Simulation summary

PBE run on O6Pb2SnTi [Pmm2, #25], +6.75% shear deformation between [100] and [010] finished: mean distance to the nearest neighbour = 2.043 Å, shortest distance from Sn to its first shell of neighbours = 1.965 Å, longest distance from Sn to its first shell of neighbours = 2.079 Å
r2SCAN run on Mo3N4Ti [P2/m, #10], (001) plane strained biaxially by +1.6%, remaining dimensions unchanged finished: mean distance to the nearest neighbour = 2.170 Å, shortest distance from Mo to its first shell of neighbours = 2.172 Å, longest distance from Mo to its first shell of neighbours = 2.216 Å
PBEsol run on HfZrTi2O8 [Pmm2], +3% shear strain between [001] and [010] finished: mean distance to the nearest neighbour = 1.978 Å, shortest distance from Zr to its first shell of neighbours = 2.021 Å, longest distance from Zr to its first shell of neighbours = 2.179 Å
rev-vdW-DF2 run on AlB2In3N6 [Cm, #8], same cell size and shape as Ga3AlB2N6 finished: mean distance to the nearest neighbour = 1.756 Å, mean distance from the In site to its first shell of neighbours = 2.168 Å
PBEsol run on Pd3Ni5 [P2/m], +1.5% shear strain between [100] and [010] finished: mean distance to the nearest neighbour = 2.511 Å, shortest distance from Ni to its first shell of neighbours = 2.482 Å, longest distance from Ni to its first shell of neighbours = 2.723 Å
PBE run on PtSiZr [F-43m, #216], same cell size and shape as TiPtSi finished: mean distance to the nearest neighbour = 2.553 Å, mean distance from the Zr site to its 4 nearest neighbours = 2.553 Å
PBE+D3(BJ) run on Bi3S3SbTe3 [R3m, #160], uniaxial ε_[1-100] = +2%, ε_⊥ = 0 finished: mean distance to the nearest neighbour = 2.906 Å, shortest distance from Bi to its first shell of neighbours = 2.755 Å, longest distance from Bi to its first shell of neighbours = 3.230 Å
PBEsol run on TiMo [Cmmm], +2.4% shear strain between [100] and [010] finished: mean distance to the nearest neighbour = 2.639 Å, shortest distance from Ti to its first shell of neighbours = 2.639 Å, longest distance from Ti to its first shell of neighbours = 3.139 Å
PBEsol run on As2O7Si [P63/m, #176], same cell size and shape as SiP2O7 finished: mean distance to the nearest neighbour = 1.694 Å, mean distance from the As site to its 4 nearest neighbours = 1.688 Å
PBE run on GeRh3 [Pm-3m, #221], same cell size and shape as Pd3Ge finished: mean distance to the nearest neighbour = 2.780 Å, mean distance from the Rh site to its 12 nearest neighbours = 2.780 Å
PBEsol run on MgN2Si [P3m1, #156], same cell size and shape as MgGeN2 finished: mean distance to the nearest neighbour = 1.825 Å, mean distance from the Si site to its first shell of neighbours = 1.661 Å
r2SCAN run on Ca2NbO6Sc [P4/mmm, #123], same cell size and shape as Sr2ScNbO6 finished: mean distance to the nearest neighbour = 2.128 Å, mean distance from the Ca site to its 12 nearest neighbours = 2.885 Å